DFT results

## Rb₂KTlI₄ (P2/m), uniaxially strained by +1.2% along [100]
DFT-PBEsol results
cell volume per atom: 45.2 Å³ per atom

## Sr₂NiCuAs₂ (P6̄m2)
SevenNet-l3i5 (machine-learned potential) results
K_0: 59 GPa

## BaAgAsO₄ (Cmcm)
DFT (LDA) results
hole conductivity effective mass (directional harmonic mean): 1.581 m_e

## ZrTa₃Si₂Ge₂Te₄ (Fmm2)
DFT-PBEsol results
electronic density of states near the Fermi level (within about 0.4 eV): 0.406 states/eV per atom

## Ge₃S₄Te₂ (P3m1)
vdW-DF3-opt2 results
cell volume per atom: 22.0 Å³ per atom

## Li₂CsI₃ (P4̄m2), pressurized to 4 GPa
DFT-r2SCAN results
lowest optical phonon frequency at Γ (imaginary shown as negative): 37.12 cm-1
mean electronic dielectric constant ε_∞: 3.450
mean long-wavelength refractive index: 1.857
double refraction (n_e − n_o): 0.001

## Pb₂Ga₂O₅ (Ima2)
DFT-HSE06 results
calculated bandgap: 2.07 eV

## NaLi₂Au₃C₆ (R32)
DFT (LDA) results
K_0: 59 GPa